Compound, Symmetry, System, Method, Remark, Result
the gas-phase oxidative addition RhCl(CO) + Si2H6 → Rh(SiH3)2Cl(CO), -, -, PBE0-D3(BJ)//ωB97X-D3(BJ), the same calculation in ωB97M-V missed its lab check on transition metals' reaction enthalpies, reaction enthalpy at 298 K -236.1 kJ/mol
"stepped silicon (001)-(2×1) surface, rebonded SB edge structure, all other surface sites capped by Cl", -, "reaction Cl* + H* → HCl(g) (recombinative desorption) at two neighbouring rebonded atoms at a step's foot (Si-Cl and Si-H), 4.73 nm² cell", RPBE//r²SCAN+rVV10, r2SCAN+rVV10 missed its lab check on barriers; the saddle may be that of another motion, "activation barrier 2.71 eV; reverse barrier (from the adsorbed products) 0.04 eV; overall barrier (largest rise from any state to a later one, desorption included) 2.71 eV"
W-substitutional Re in freestanding ML WSi2N4, -, -, HSE06, depends on the cell's size; such values missed their lab check, transition level above valence band (+1/0) 1.95 eV; transition level below conduction band (+1/0) 0.69 eV; transition level relative to the vacuum level (+1/0) -3.54 eV; transition level above valence band (0/-1) 2.75 eV; transition level below conduction band (0/-1) -0.11 eV; transition level relative to the vacuum level (0/-1) -2.73 eV
Rh, #225, "free-standing [100] NW (diameter 1.21 nm), 32 atoms per repeat, 300 K, current along the wire", RPBE on rescaled r²SCAN geometries, not checked against measurements; functionals differ widely on its moments, ballistic conductance 17.5 G₀; ballistic conductance per cross-sectional area 1.14 ×10¹⁵ S/m²; ratio to the bulk's ballistic conductance per area 0.489; ratio to the bulk's conductivity (at the same constant relaxation time) 0.246